Computed values

formula & space group & functional & result \\
\hline
CaAl$_{3}$B$_{4}$O$_{12}$ & R32, rhombohedral & HSE06 & calculated smallest direct band-gap energy E$_{g}$,dir 0.31 eV \\
ZnCdMg$_{30}$O$_{32}$ & P4/mmm, tetragonal & r2SCAN & ratio of bulk modulus to shear modulus 1.31; longitudinal sound velocity 9.28 km/s; S-wave velocity V$_{S}$ 5.71 km/s; average sound velocity 6.30 km/s; Debye characteristic temperature 887 K; minimum lattice thermal conductivity 2.6 W/(m·K) \\
SnY$_{2}$ & Pnma, orthorhombic & r2SCAN & ε′(633 nm) 3.6; imaginary dielectric function ε$_{2}$(633 nm) 19 \\
Rh$_{2}$ZrSc & P4/mmm, tetragonal & r2SCAN & formation energy from the elements -0.9 eV/atom \\
Au$_{2}$SrGe & Cmcm, orthorhombic & r2SCAN & cell volume per atom 22 Å^3/atom \\
Ba$_{3}$SiN$_{3}$H & Cmce, orthorhombic & r2SCAN & formation energy from the elements -1.0 eV/atom \\
AuAg$_{2}$Mg & I-4m2, tetragonal & r2SCAN & smallest silver–silver separation d$_{min}$ 2.89 Å; nearest-neighbour bond length d(Mg–Ag) 2.89 Å; nearest-neighbour bond length d(Mg–Au) 2.89 Å \\
NiRh4Zn & C2/m & r2SCAN & cell volume per atom 13 Å^3/atom \\
CuLa$_{4}$N & Pmmn, orthorhombic & r2SCAN & ε′(633 nm) -3.4; imaginary dielectric function ε$_{2}$(633 nm) 14 \\
Sc$_{2}$TlKS$_{4}$ & P-6m2, hexagonal & HSE06 & calculated band gap 2.2 eV \\
C$_{22}$H$_{32}$CoN$_{2}$O$_{10}$ & P1, triclinic & r²SCAN+rVV10 & saturation magnetization 0.063 T \\
Au$_{2}$PtSc & P4mm, tetragonal & r2SCAN & resistivity × MFP, worst axis 21.0 ×10⁻¹⁶ Ω m² \\
Hf2PdAl & P4/nmm & r2SCAN & average Bader volume of Hf 18.3 Å3; average Bader volume of Pd 21.3 Å3; average Bader volume of Al 15.8 Å3 \\
Rh$_{9}$La$_{3}$GeB$_{2}$ & P-3m1, trigonal & r2SCAN & formation energy from the elements -0.7 eV/atom \\
YbAl2Si2O8 & P-3c1 & r2SCAN & density of states at the Fermi energy 0.14 per eV per atom \\
ordered LaSb$_{0.75}$As$_{0.25}$ & Cmmm, orthorhombic & r²SCAN+rVV10 & wavelength at the reflectance minimum 600 nm; R$_{min}$ at the reflectivity dip 34 % \\
RuK$_{2}$Cl$_{2}$F$_{4}$ & C2/m, monoclinic & r2SCAN & electric field gradient V$_{zz}$ at K -2.32 ×10²¹ V/m²; EFG asymmetry (K) 0.08; size of the K NMR quadrupolar coupling C$_{Q}$ 3.38 MHz; max. NQR freq. (K) 1.69 MHz; electric field gradient V$_{zz}$ at Ru 21.2 ×10²¹ V/m²; EFG asymmetry (Ru) 0.34 \\
La8Ir4In & C2/m & r2SCAN & bulk modulus B$_{0}$ 47 GPa \\
EuSO$_{5}$H & P2$_{1}$/c, monoclinic & r2SCAN & formation energy from the elements -2.1 eV/atom \\
C$_{15}$H$_{13}$N$_{3}$OS$_{2}$ & P-1, triclinic & r²SCAN+rVV10 & average partial charge on carbon by Bader partitioning 0.22 e; average partial charge on hydrogen by Bader partitioning 0.11 e; average partial charge on oxygen by Bader partitioning -1.23 e; average partial charge on nitrogen by Bader partitioning -1.31 e; average partial charge on sulfur by Bader partitioning 0.23 e \\
η-Zn$_{2}$Ti$_{4}$N & - & r2SCAN & size of the N NMR quadrupolar coupling C$_{Q}$ 0.050 MHz; max. NQR freq. (N) 0.037 MHz \\
YGeSb & Cmcm, orthorhombic & r2SCAN & electric field gradient V$_{zz}$ at Y -2.22 ×10²¹ V/m²; EFG asymmetry (Y) 0.27; electric field gradient V$_{zz}$ at Ge -9.44 ×10²¹ V/m²; EFG asymmetry (Ge) 0.22; size of the Ge NMR quadrupolar coupling C$_{Q}$ 44.7 MHz; max. NQR freq. (Ge) 7.42 MHz \\
Au$_{7}$AgCa$_{2}$ & P-4m2, tetragonal & r2SCAN & average Bader volume of Ca 13.9 Å3; average Bader volume of Ag 18.0 Å3; average Bader volume of Au 23.7 Å3 \\
CoCrTa & Amm2, orthorhombic & r2SCAN & Ta 5d projected DOS at the Fermi level (states/eV per Ta atom) 0.77; Cr 3d projected DOS at the Fermi level (states/eV per Cr atom) 0.87; Co 3d projected DOS at the Fermi level (states/eV per Co atom) 1.10 \\